Calculated properties

## ZnO:Zr (P6₃mc) with [Zr] = 5.9×10²⁰ cm⁻³ (1.39% of Zn sites), periodic charge-neutral doping, pristine r2SCAN lattice constants, SOC not included
LAK on r2SCAN geometries results
remark: not checked against measurements
electron–dopant coupling strength (RMS matrix element × cell volume, Δk = 0.40 Å⁻¹, 0.54 eV from the CB edge): 74 eV Å³

## gaseous V(NEtMe)2, name: bis(ethylmethylamido)vanadium
binary-encounter-Bethe (BEB) theory on Hartree-Fock orbitals with an ωB97M-V threshold results
remark: not checked against measurements; Hartree-Fock's electronic state may differ from DFT's
k_ion (Maxwellian electrons, k_BT = 2 eV): 1.2e-15 m³/s
k_ion (Maxwellian electrons, k_BT = 3 eV): 6.8e-15 m³/s
k_ion (Maxwellian electrons, k_BT = 5 eV): 3.6e-14 m³/s
k_ion (Maxwellian electrons, k_BT = 10 eV): 1.7e-13 m³/s

## gas-phase dissociative electron attachment e⁻ + MoCl4(OMe) → MoCl3(OMe) + Cl⁻
ωB97M-V//ωB97X-D3(BJ) results
remark: not checked against measurements
thermochemical threshold E_th(0 K): -1.35 eV

## a free-standing (101) film of 8 cation layers cut from polar orthorhombic (Pca21) HfO2, polar axis c, with 2 × (F⁻ added on the positive face and O replaced by F on the negative face) per 36 Å² cell
r2SCAN+rVV10 results
remark: not checked against measurements; it may have no barrier to the lower form; only metastable
distance between cation planes 1 and 2, counting from the positively polarised side: 1.535 Å
distance between cation planes 2 and 3, counting from the positively polarised side: 1.930 Å
distance between cation planes 3 and 4, counting from the positively polarised side: 1.678 Å
distance between cation planes 4 and 5, counting from the positively polarised side: 1.870 Å
distance between cation planes 5 and 6, counting from the positively polarised side: 1.761 Å
distance between cation planes 6 and 7, counting from the positively polarised side: 1.845 Å

## NH3 on the Co/Si-terminated (110) surface of CoSi2
detailed balance with unit sticking on r2SCAN+rVV10//rev-vdW-DF2 results
remark: the same calculation in rev-vdW-DF2 missed its lab check on binding energies
log10 of the desorption rate constant in s⁻¹ at 200 °C: 4.4
log10 of the desorption rate constant in s⁻¹ at 300 °C: 6.2
log10 of the desorption rate constant in s⁻¹ at 400 °C: 7.5

## H-terminated Si(111) (one H per surface Si atom), etch step (*Si)2Si(OH)2 + H2O(g) → (*Si)Si(OH)3 + *SiH (H2O breaking the Si-Si back bond; once the site has reacted with 1 H2O), 1.15 nm² surface cell
r2SCAN+rVV10 results
remark: its k-points omit Γ, so the gap may be too wide
energy of the highest occupied state of the initial slab, referenced to vacuum: -4.97 eV
LUMO level of the slab before the etch step (E_vac = 0): -3.49 eV

## freestanding ZrO2 membrane with (011) faces and 8 cation layers, derived from the polar oIII polymorph (Pca2_1), polar axis: c, adsorbed HF: 1 per face, cell area: 38 Å²
PBEsol on r2SCAN+rVV10 geometries results
remark: not checked against measurements; includes the effect of the field from its faces' net charge; it may have no barrier to the lower form; rough, as the bare film leaves this phase; only metastable
adsorption energy per HF relative to the bare film (negative if favorable): -1.396 eV

## neutral Ge–Si bond hydrolysis in GeH2(SiH3)–SiH3 (SiGe cluster model) in water, 3 additional explicit water molecules, pure water, direct pathway without an adduct
LC-ωPBE-D3(BJ)/SMD//B3LYP-D4 results
remark: this method missed its lab check; ωB97M-V's barriers for Ge and SiGe are far above those from measured etch rates
overall free-energy barrier ΔG‡ (25 °C, largest climb from the reactants or any earlier minimum): 207.0 kJ mol⁻¹
base-10 logarithm of the per-bond Eyring rate (s⁻¹) in neat water at 25 °C: -23.5